Computed values

[PET-OMAD-S (machine-learned potential)] α-calcium hydride, applied [001]–[100] shear of +2.25%: energy relative to the unstrained cell = 0.630 meV/atom, shear stress = 0.782 GPa
[DFT (PBE)] TiMoSi4 [F222]: volume = 13.9 Å³ per atom
[DFT (PBEsol)] ordered YSc0.5In0.5N2 [I-4m2, tetragonal]: volume = 13.2 Å³ per atom
[PBE+D3(BJ)] MoReS2Se2 [P3m1, trigonal]: density of states within about 0.4 eV of the Fermi level = 0.452 states/eV per atom, spin polarisation near the Fermi level = 10.67 %, largest spin moment on one atom = 0.479 μB
[DFT (PBE)] SrTaSbO6 [F-43m, cubic] (remark: doubtful): hole mass (harmonic mean over directions) = 1.470 m_e
[PET-OMat-S (machine-learned potential)] ordered Sc0.5In0.5N [P3m1, trigonal]: formation energy = -0.83 eV per atom
[r²SCAN+D3(BJ)] Ga8Se7S [P3m1]: calculated smallest direct gap = 1.254 eV
[MACE-MPA-0 (machine-learned potential)] NiAs-type nickel antimonide, uniaxially strained by -2% along [0001]: lowest optical phonon at the zone centre (negative if imaginary) = 123.4 cm⁻¹